MACE-MPA-0 (machine-learned potential) gives LaLuAl2O6 [Imm2, #44] (remark: doubtful: the cell and its end members may not have kept one structure) an energy of mixing from LaAlO3 and LuAlO3 in the Imma structure of 20.46 meV/atom.